DFT results

AlOs (Pm-3m), one I atom captured by the Os monovacancy, I coordinated by 8 Al and 6 Os, vacancy formation energy included, I from HI releasing H2, removed Os referenced to elemental Os; RPBE on rescaled r2SCAN geometries (remark: not checked against measurements); E_sol (no ZPE) 4.57 eV; ZPE-corrected solution energy (ZPE from r2SCAN) 4.59 eV
tungsten mononitride (Pm-3m), one C atom captured by the W monovacancy, C with 5 neighboring W, incl. vacancy formation, μ_C from CH4 with H2 released, μ_W from pure W; PBEsol on rescaled r2SCAN geometries (remark: not checked against measurements); E_sol (no ZPE) 5.03 eV; ZPE-corrected solution energy (ZPE from r2SCAN) 4.50 eV
zirconium disilicide (Cmcm), point defect Ge_Zr, rich limits from the elemental reference phases or the onset of spontaneous vacancy formation, neglecting secondary compound phases; r²SCAN (remark: not checked against measurements); solution energy of Ge under Zr-rich conditions, relative to bulk Ge 4.24 eV; solution energy of Ge under Si-rich conditions, relative to bulk Ge 2.66 eV
platinum dialuminide (Fm-3m), point defect Ir_Al; r²SCAN (remark: not checked against measurements); dissolution energy of Ir with elemental bulk Ir and Al as reference states 1.72 eV